{"compound": "Sn3Se4S2", "system": "two-dimensional (2D) nanosheet, uniaxial ΔL/L0 = +2% along the in-plane direction orthogonal to a shortest lattice vector", "method": "HSE06@PBE", "theoretical min. direct gap [eV]": 1.904}
{"compound": "SmY intermetallic", "space_group": "P63/mmc, No. 194", "method": "MACE-MPA-0 (machine-learned potential)", "remark": "not the ground state", "heat of formation [eV atom⁻¹]": 0.0}